First-principles data

Task: estimate the r2SCAN+rVV10 result for one HCl molecule on a suspended pristine bilayer of hexagonal SiO<sub>2</sub>.
Answer: zero-point correction to the energy relative to the free gas (at the transition state for passing through) 0.069 eV

Q: What does r2SCAN+rVV10 give for one HCl molecule on free-standing graphene with a six-atom hole (one ring) whose 6 rim atoms are replaced by N?
A: The zero-point correction to the energy relative to the free gas (at the transition state for passing through) is 0.075 eV.